- Mg$_2$ZrTiO$_6$ [R3]: r2SCAN (remark: doubtful) direction-averaged hole mass m$_h$ (harmonic mean) 2.159 m0
- Hf2Pt2GaBi [I-42d]: r2SCAN direction-averaged hole mass m$_h$ (harmonic mean) 0.342 m0
- K$_2$Na$_2$PbO$_4$ [C2/m]: PBEsol (remark: doubtful) direction-averaged hole mass m$_h$ (harmonic mean) 1.599 m0
- Cs2MgBr4 [I4/mmm]: r2SCAN direction-averaged hole mass m$_h$ (harmonic mean) 1.246 m0